r2SCAN shifted to the HSE06 gap with spin–orbit coupling predicts that BiZrNbO6 (P-31c) has an onset of direct absorption at 1 per μm of 3.10 eV, a theoretical onset above band gap of 0.39 eV, an onset of direct absorption at 10 per μm of 3.84 eV, a direct absorption at 589 nm of 0.00 per μm and an efficiency of an ideal solar cell 0.5 μm thick by direct absorption of 3.3 %.
r2SCAN shifted to the HSE06 gap predicts that Al8O5(BO4)(BO3)3 (C2/m) has an onset of direct absorption at 1 per μm of 7.48 eV, a theoretical onset above band gap of 1.29 eV, an onset of direct absorption at 10 per μm of 8.90 eV, a direct absorption at 589 nm of 0.00 per μm and an efficiency of an ideal solar cell 0.5 μm thick by direct absorption of 0.0 %.
r2SCAN+rVV10 shifted to the HSE06 gap predicts that C4H5N3S (No. 14) has an onset of direct absorption at 1 per μm of 3.54 eV, a theoretical onset above band gap of 0.05 eV, an onset of direct absorption at 10 per μm of 3.79 eV, a direct absorption at 589 nm of 0.00 per μm and an efficiency of an ideal solar cell 0.5 μm thick by direct absorption of 1.1 %.
r2SCAN shifted to the HSE06 gap predicts that CdAl2SeS3 (P1) has an onset of direct absorption at 1 per μm of 3.78 eV, a theoretical onset above band gap of 0.19 eV, an onset of direct absorption at 10 per μm of 4.59 eV, a direct absorption at 589 nm of 0.00 per μm and an efficiency of an ideal solar cell 0.5 μm thick by direct absorption of 0.4 %.
r2SCAN shifted to the HSE06 gap predicts that CaBi2O4 (C2/c) has an onset of direct absorption at 1 per μm of 3.84 eV, a theoretical onset above band gap of 0.17 eV, an onset of direct absorption at 10 per μm of 4.24 eV, a direct absorption at 589 nm of 0.00 per μm and an efficiency of an ideal solar cell 0.5 μm thick by direct absorption of 0.2 %.
r2SCAN+rVV10 shifted to the HSE06 gap gives UO2(C2O4)·3H2O (No. 14) an onset of direct absorption at 1 per μm of 4.44 eV, a theoretical onset above band gap of 0.11 eV, an onset of direct absorption at 10 per μm of 4.81 eV, a direct absorption at 589 nm of 0.00 per μm and an efficiency of an ideal solar cell 0.5 μm thick by direct absorption of 0.0 %.
r2SCAN shifted to the HSE06 gap predicts that Li2BaGeSeS3 (No. 8) has an onset of direct absorption at 1 per μm of 4.00 eV, a theoretical onset above band gap of 1.05 eV, an onset of direct absorption at 10 per μm of 4.38 eV, a direct absorption at 589 nm of 0.00 per μm and an efficiency of an ideal solar cell 0.5 μm thick by direct absorption of 0.4 %.
r2SCAN+U shifted to the HSE06 gap predicts that Rb3Cu2CoF9 (No. 8) has an onset of direct absorption at 1 per μm of 3.67 eV, a theoretical onset above band gap of 0.64 eV, an onset of direct absorption at 10 per μm of 3.70 eV, a direct absorption at 589 nm of 0.00 per μm and an efficiency of an ideal solar cell 0.5 μm thick by direct absorption of 0.5 %.
r2SCAN+rVV10 shifted to the HSE06 gap predicts that C4H12ClP (P63mc) has an onset of direct absorption at 1 per μm of 6.33 eV, a theoretical onset above band gap of 0.11 eV, an onset of direct absorption at 10 per μm of 6.85 eV, a direct absorption at 589 nm of 0.00 per μm and an efficiency of an ideal solar cell 0.5 μm thick by direct absorption of 0.0 %.
r2SCAN shifted to the HSE06 gap with spin–orbit coupling gives SrBiO(BO3) (No. 14) an onset of direct absorption at 1 per μm of 4.32 eV, a theoretical onset above band gap of 0.08 eV, an onset of direct absorption at 10 per μm of 4.57 eV, a direct absorption at 589 nm of 0.00 per μm and an efficiency of an ideal solar cell 0.5 μm thick by direct absorption of 0.0 %.
r2SCAN+rVV10 shifted to the HSE06 gap gives C16H12N2S3 (No. 2) an onset of direct absorption at 1 per μm of 4.28 eV, a theoretical onset above band gap of 0.09 eV, an onset of direct absorption at 10 per μm of 4.52 eV, a direct absorption at 589 nm of 0.00 per μm and an efficiency of an ideal solar cell 0.5 μm thick by direct absorption of 0.0 %.
r2SCAN+rVV10 shifted to the HSE06 gap predicts that C16H8Br2F4N2 (No. 2) has an onset of direct absorption at 1 per μm of 4.18 eV, a theoretical onset above band gap of 0.09 eV, an onset of direct absorption at 10 per μm of 4.19 eV, a direct absorption at 589 nm of 0.00 per μm and an efficiency of an ideal solar cell 0.5 μm thick by direct absorption of 0.0 %.
r2SCAN+rVV10 shifted to the HSE06 gap predicts that C5H13ClN2O2 (P21) has an onset of direct absorption at 1 per μm of 6.72 eV, a theoretical onset above band gap of 0.05 eV, an onset of direct absorption at 10 per μm of 7.51 eV, a direct absorption at 589 nm of 0.00 per μm and an efficiency of an ideal solar cell 0.5 μm thick by direct absorption of 0.0 %.
r2SCAN shifted to the HSE06 gap predicts that AgC2N5 (No. 14) has an onset of direct absorption at 1 per μm of 4.41 eV, a theoretical onset above band gap of 0.03 eV, an onset of direct absorption at 10 per μm of 4.56 eV, a direct absorption at 589 nm of 0.00 per μm and an efficiency of an ideal solar cell 0.5 μm thick by direct absorption of 0.0 %.
r2SCAN shifted to the HSE06 gap gives Li3Ta7O19 (No. 176) an onset of direct absorption at 1 per μm of 4.80 eV, a theoretical onset above band gap of 0.37 eV, an onset of direct absorption at 10 per μm of 5.16 eV, a direct absorption at 589 nm of 0.00 per μm and an efficiency of an ideal solar cell 0.5 μm thick by direct absorption of 0.0 %.
r2SCAN shifted to the HSE06 gap gives beta-zinc orthophosphate (No. 14) an onset of direct absorption at 1 per μm of 6.46 eV, a theoretical onset above band gap of 0.95 eV, an onset of direct absorption at 10 per μm of 7.28 eV, a direct absorption at 589 nm of 0.00 per μm and an efficiency of an ideal solar cell 0.5 μm thick by direct absorption of 0.0 %.
r2SCAN shifted to the HSE06 gap gives K2TiSnO4 (No. 59) an onset of direct absorption at 1 per μm of 3.96 eV, a theoretical onset above band gap of 0.31 eV, an onset of direct absorption at 10 per μm of 4.04 eV, a direct absorption at 589 nm of 0.00 per μm and an efficiency of an ideal solar cell 0.5 μm thick by direct absorption of 0.0 %.
r2SCAN+rVV10 shifted to the HSE06 gap predicts that C15H12N2O2S (No. 4) has an onset of direct absorption at 1 per μm of 3.76 eV, a theoretical onset above band gap of 0.06 eV, an onset of direct absorption at 10 per μm of 4.14 eV, a direct absorption at 589 nm of 0.00 per μm and an efficiency of an ideal solar cell 0.5 μm thick by direct absorption of 0.3 %.
r2SCAN shifted to the HSE06 gap predicts that CmClF2 (No. 63) has an onset of direct absorption at 1 per μm of 6.63 eV, a theoretical onset above band gap of 0.28 eV, an onset of direct absorption at 10 per μm of 7.29 eV, a direct absorption at 589 nm of 0.00 per μm and an efficiency of an ideal solar cell 0.5 μm thick by direct absorption of 0.0 %.
r2SCAN shifted to the HSE06 gap gives Ba2EuNbO6 (C2/c) an onset of direct absorption at 1 per μm of 3.84 eV, a theoretical onset above band gap of 0.13 eV, an onset of direct absorption at 10 per μm of 3.89 eV, a direct absorption at 589 nm of 0.00 per μm and an efficiency of an ideal solar cell 0.5 μm thick by direct absorption of 0.2 %.
r2SCAN shifted to the HSE06 gap gives KCaP3O9 (No. 62) an onset of direct absorption at 1 per μm of 7.99 eV, a theoretical onset above band gap of 0.84 eV, an onset of direct absorption at 10 per μm of 9.21 eV, a direct absorption at 589 nm of 0.00 per μm and an efficiency of an ideal solar cell 0.5 μm thick by direct absorption of 0.0 %.
r2SCAN+rVV10 shifted to the HSE06 gap predicts that Sr2ZnO2Br2 (No. 139) has an onset of direct absorption at 1 per μm of 5.10 eV, a theoretical onset above band gap of 1.84 eV, an onset of direct absorption at 10 per μm of 5.62 eV, a direct absorption at 589 nm of 0.00 per μm and an efficiency of an ideal solar cell 0.5 μm thick by direct absorption of 0.0 %.
r2SCAN+rVV10 shifted to the HSE06 gap predicts that Mg4NCl5 (No. 12) has an onset of direct absorption at 1 per μm of 4.95 eV, a theoretical onset above band gap of 0.13 eV, an onset of direct absorption at 10 per μm of 5.74 eV, a direct absorption at 589 nm of 0.00 per μm and an efficiency of an ideal solar cell 0.5 μm thick by direct absorption of 0.0 %.
r2SCAN+rVV10 shifted to the HSE06 gap gives stibioclaudetite (SbAsO3) (P21/c) an onset of direct absorption at 1 per μm of 4.61 eV, a theoretical onset above band gap of 0.11 eV, an onset of direct absorption at 10 per μm of 4.86 eV, a direct absorption at 589 nm of 0.00 per μm and an efficiency of an ideal solar cell 0.5 μm thick by direct absorption of 0.0 %.